Calculated properties

| Crystal | Space group | Case | Functional | Remark | Computed VBM–CBM gap [eV] |
|---|---|---|---|---|---|
| Na4MgTe2Cl2 | I4/mmm, No. 139 | -2.25% uniaxial strain along [110], other dimensions held | HSE | doubtful: the step to a band edge, which was taken from another method's bands, may not hold here | 1.40 |